{"compound": "BaSrFeRuO6", "space_group": "R-3m", "system": "2 + 2 superlattice", "method": "LDA", "remark": "doubtful: it includes the strain energy of another functional's geometry", "energy of formation [eV per atom]": -2.35}
{"compound": "MoP2", "space_group": "No. 36", "method": "HSE06", "energy of formation [eV per atom]": -0.62}
{"compound": "Na2SrSeS", "space_group": "No. 164", "system": "superlattice, 4/4 stacking", "method": "WC", "remark": "doubtful: it includes the strain energy of another functional's geometry", "energy of formation [eV per atom]": -1.57}
{"compound": "2H-AuAlO2", "space_group": "No. 194", "method": "r2SCAN", "energy of formation [eV per atom]": -1.85}